Calculated properties

SiO2 on (001)-oriented Si with 1.5% compressive biaxial strain applied, Si atom (bonded to 4 O at 1.61 to 1.62 Å; 5.9 Å into the amorphous SiO2 from the interface) in a stack by PBEsol ΔSCF on HSE06 geometries (remark: atoms' shifts narrowly missed their lab check; one small model of the interface; the frozen core made Si's shifts 12% too large in test molecules; includes this model's interface dipole) → EB − ⟨EB⟩ for Si 2p (average taken inside the Si layer) 3.88 eV, initial-state (IS) term of the Si 2p core-level shift (CLS) with the mean line inside the Si taken as zero 1.53 eV, ΔBE(Si 2p) from final-state screening (vs. silicon interior average) 2.35 eV